Relaxed structures from a DFT study of these cases:
- Si3H8 adsorbed on Si0.5Ge0.5(100)-(2×1), with one H on each dimer atom
- the reaction Ge-H* + Si3H8 → Ge-SiH(SiH3)2* + H2 on Si0.5Ge0.5(100)-(2×1), with one H on each dimer atom
- the reaction Ge-H* + Si3H8 → Ge-SiH2(SiH3)* + SiH4 on Si0.5Ge0.5(100)-(2×1), with one H on each dimer atom
- the reaction Si3H8 → SiH(SiH3)2* + H* (opening one of the surface's Si-Ge bonds) on Si0.5Ge0.5(100)-(2×1), with one H on each dimer atom
- the reaction Ge-H* + Si3H8 → Ge-SiH3* + SiH3(SiH3) on Si0.5Ge0.5(100)-(2×1), with one H on each dimer atom
- the reaction Si-H* + Si3H8 → Si-SiH(SiH3)2* + H2 on Si0.5Ge0.5(100)-(2×1), with one H on each dimer atom

They can include metastable forms and reference structures, such as a clean host or a free molecule. Learned potentials proposed many of the starting structures, and made any amorphous part.

A slab (Ge28H30Si31), relaxed in r2SCAN+rVV10 with the first 32 atoms held:
89
Lattice="11.0667 0 0 0 11.0667 0 0 0 32.5" pbc="T T F"
H 3.598 0.842 6.015
H 9.121 0.841 6.006
H 4.704 1.916 6.021
H 10.257 1.954 6.036
H 0.807 3.582 6.037
H 6.372 3.599 6.017
H 1.93 4.685 6.029
H 7.483 4.721 6.046
H 9.133 6.326 6.044
H 3.584 6.371 6
H 4.724 7.488 6.036
H 10.237 7.505 6.044
H 0.831 9.102 6.049
H 6.342 9.119 6.042
H 1.928 10.234 6.017
H 7.467 10.225 6.018
Ge 2.767 0 6.959
Ge 8.3 0 6.959
Si 0 2.767 6.959
Ge 5.533 2.767 6.959
Ge 2.767 5.533 6.959
Si 8.3 5.533 6.959
Si 0 8.3 6.959
Si 5.533 8.3 6.959
Si 1.383 1.383 8.343
Ge 6.917 1.383 8.343
Si 4.15 4.15 8.343
Ge 9.683 4.15 8.343
Si 1.383 6.917 8.343
Si 6.917 6.917 8.343
Ge 4.15 9.683 8.343
Ge 9.683 9.683 8.343
Si 2.726 2.806 9.674
Si 0.051 5.512 9.703
Ge 5.53 5.535 9.718
Ge 2.754 8.278 9.744
Si 8.258 8.304 9.687
Si 5.55 11.047 9.716
Ge 11.064 0.044 9.76
Ge 8.332 2.739 9.788
Ge 4.118 1.385 10.986
Ge 9.666 6.901 10.983
Si 1.371 4.128 11.135
Si 6.927 4.162 11.054
Si 1.396 9.703 11.058
Si 9.715 1.394 11.231
Ge 4.165 6.92 11.225
Ge 6.907 9.665 11.171
Si 8.27 5.548 12.343
Ge 5.534 2.775 12.367
Ge 11.053 8.323 12.363
Si 2.768 11.06 12.357
Si 0.039 2.763 12.575
Ge 2.735 5.49 12.618
Si 5.541 8.306 12.647
Ge 8.341 11.053 12.64
Si 1.458 1.291 13.825
Ge 9.628 4.245 13.819
Si 6.996 6.834 13.848
Si 4.082 9.779 13.837
Ge 6.83 1.437 13.932
Ge 1.287 6.983 13.924
Si 9.785 9.602 13.917
Ge 4.231 4.078 13.956
Si 4.995 0.459 15.114
Ge 3.258 2.181 15.15
Ge 7.79 3.322 15.149
Si 6.078 5.071 15.118
Si 10.542 6.021 15.144
Ge 8.815 7.766 15.128
Ge 2.264 8.879 15.119
Si 0.51 10.594 15.073
H 5.346 0.043 16.504
H 5.749 5.482 16.514
H 0.167 11.003 16.467
H 2.83 2.52 16.588
H 8.206 2.976 16.589
H 8.383 8.138 16.555
H 2.667 8.554 16.565
H 3.086 5.614 16.704
H 10.996 3.603 17.05
Si 0.005 5.085 17.23
Si 2.189 5.599 17.891
H 8.118 5.489 18.31
H 2.239 6.934 18.54
Si 9.491 5.74 18.821
H 2.689 4.582 18.853
H 9.641 7.195 19.08
H 9.669 5.005 20.1

A slab (Ge28H30Si31), relaxed in r2SCAN+rVV10 with the first 32 atoms held:
89
Lattice="11.0667 0 0 0 11.0667 0 0 0 32.5" pbc="T T F"
H 3.598 0.842 6.015
H 9.121 0.841 6.006
H 4.704 1.916 6.021
H 10.257 1.954 6.036
H 0.807 3.582 6.037
H 6.372 3.599 6.017
H 1.93 4.685 6.029
H 7.483 4.721 6.046
H 9.133 6.326 6.044
H 3.584 6.371 6
H 4.724 7.488 6.036
H 10.237 7.505 6.044
H 0.831 9.102 6.049
H 6.342 9.119 6.042
H 1.928 10.234 6.017
H 7.467 10.225 6.018
Ge 2.767 0 6.959
Ge 8.3 0 6.959
Si 0 2.767 6.959
Ge 5.533 2.767 6.959
Ge 2.767 5.533 6.959
Si 8.3 5.533 6.959
Si 0 8.3 6.959
Si 5.533 8.3 6.959
Si 1.383 1.383 8.343
Ge 6.917 1.383 8.343
Si 4.15 4.15 8.343
Ge 9.683 4.15 8.343
Si 1.383 6.917 8.343
Si 6.917 6.917 8.343
Ge 4.15 9.683 8.343
Ge 9.683 9.683 8.343
Si 2.726 2.806 9.674
Si 0.052 5.512 9.703
Ge 5.53 5.535 9.718
Ge 2.754 8.278 9.744
Si 8.258 8.304 9.687
Si 5.55 11.046 9.716
Ge 11.064 0.044 9.76
Ge 8.332 2.739 9.788
Ge 4.118 1.385 10.985
Ge 9.666 6.901 10.983
Si 1.371 4.128 11.135
Si 6.926 4.162 11.053
Si 1.396 9.703 11.058
Si 9.715 1.394 11.231
Ge 4.166 6.92 11.224
Ge 6.907 9.665 11.171
Si 8.269 5.548 12.342
Ge 5.534 2.775 12.366
Ge 11.053 8.323 12.362
Si 2.768 11.06 12.357
Si 0.039 2.763 12.575
Ge 2.735 5.49 12.617
Si 5.542 8.306 12.647
Ge 8.341 11.053 12.64
Si 1.458 1.291 13.825
Ge 9.627 4.245 13.817
Si 6.996 6.834 13.848
Si 4.082 9.779 13.836
Ge 6.83 1.437 13.931
Ge 1.288 6.983 13.923
Si 9.785 9.602 13.917
Ge 4.231 4.078 13.955
Si 4.995 0.459 15.112
Ge 3.259 2.181 15.149
Ge 7.791 3.322 15.148
Si 6.078 5.071 15.117
Si 10.542 6.02 15.142
Ge 8.816 7.766 15.128
Ge 2.265 8.879 15.118
Si 0.511 10.594 15.072
H 5.346 0.043 16.502
H 5.747 5.481 16.513
H 0.168 11.003 16.467
H 2.831 2.52 16.587
H 8.207 2.974 16.587
H 8.384 8.138 16.556
H 2.668 8.554 16.564
H 3.082 5.621 16.725
H 11.014 3.591 17.023
Si 0.002 5.071 17.223
Si 2.175 5.605 17.905
H 8.097 5.465 18.25
H 2.208 6.942 18.549
Si 9.46 5.684 18.803
H 2.675 4.595 18.874
H 9.614 7.128 19.118
H 9.601 4.901 20.057
